Computed values

[DFT-r2SCAN] DyPt2Ge2 (I4/mmm, no. 139): calculated density = 12.6 g/cc
[r²SCAN+rVV10] Ba2RhPt3Bi4 (P-4m2, no. 115): calculated density = 11.6 g/cc
[DFT-r2SCAN] Ba2CaSi2O6 (R-3m, no. 166): calculated density = 4.28 g/cc
[DFT-r2SCAN] 6H-perovskite Ba3CeRu2O9: calculated density = 6.74 g/cc
[DFT-r2SCAN] ordered Mg0.5Zn0.5Pt2Al (R-3m, no. 166) (remark: elastically unstable): calculated density = 13.2 g/cc
[DFT-r2SCAN] ScMg5 (P4/mmm): calculated density = 2.02 g/cc
[DFT-r2SCAN] Ca2C3 (Fdd2, no. 43) (remark: elastically unstable): calculated density = 2.40 g/cc
[r²SCAN+rVV10] C10H12S3 (C2/m, no. 12): calculated density = 1.51 g/cc
[r²SCAN+U] Cs2U(PO4)2 (P-3m1, no. 164): calculated density = 4.33 g/cc
[DFT-r2SCAN] Nb2PtAl (P4/mmm, no. 123) (remark: elastically unstable): calculated density = 10.4 g/cc
[DFT-r2SCAN] Ni2In-type CaF2 (remark: elastically unstable): calculated density = 3.60 g/cc; vs measured: CaF2 (fluorite, Fm-3m): density 3.2 g/cm³
[DFT-r2SCAN] CaAg7F12 (Immm, no. 71): calculated density = 5.57 g/cc
[DFT-r2SCAN] BaRh2SnSb (P4/nmm): calculated density = 8.35 g/cc
[DFT-r2SCAN] V2NiGa (P4/mmm, no. 123): calculated density = 7.48 g/cc
[DFT-r2SCAN] Ti4Ir5In (P4/mmm, no. 123) (remark: elastically unstable): calculated density = 13.7 g/cc
[DFT-r2SCAN] BaPt2Si4 (I4/mmm): calculated density = 7.11 g/cc
[DFT-r2SCAN] In5Ga5Sn (P-6m2, no. 187): calculated density = 6.76 g/cc
[DFT-r2SCAN] BaYSn3 (Cmcm, no. 63): calculated density = 5.91 g/cc
[DFT-r2SCAN] C15 ZrV2: calculated density = 6.28 g/cc; vs measured: density 6.4 g/cm³
[DFT-r2SCAN] Mg3Pd3In2 (Immm, no. 71) (remark: elastically unstable): calculated density = 6.94 g/cc
[DFT-r2SCAN] ScMg2Rh2 (Cmmm): calculated density = 5.54 g/cc
[DFT-r2SCAN] CuPdF5 (Immm, no. 71): calculated density = 4.82 g/cc
[r²SCAN+rVV10] Ba2IrIn (Cm, no. 8): calculated density = 6.12 g/cc
[DFT-r2SCAN] La2IrGe3 (Fmmm): calculated density = 8.27 g/cc
[DFT-r2SCAN] YHf4Ir5 (P4/mmm, no. 123) (remark: elastically unstable): calculated density = 16.2 g/cc
[DFT-r2SCAN] Cs3AuF7 (P4/mbm): calculated density = 5.26 g/cc
[DFT-r2SCAN] BaYCuSeS2 (Cmcm, no. 63) (remark: elastically unstable): calculated density = 4.89 g/cc
[DFT-r2SCAN] Ca2GaF7 (Pnma, no. 62): calculated density = 3.53 g/cc
[r²SCAN+rVV10] HgC10N2H8Br2 (Cmmm): calculated density = 3.02 g/cc
[DFT-r2SCAN] Sc2Mg2Fe (I4/mmm, no. 139): calculated density = 3.13 g/cc
[DFT-r2SCAN] Ba2Cu3RhF12 (R-3m, no. 166): calculated density = 5.06 g/cc
[DFT-r2SCAN] Bi14O20(SeO4) (P1, no. 1): calculated density = 8.52 g/cc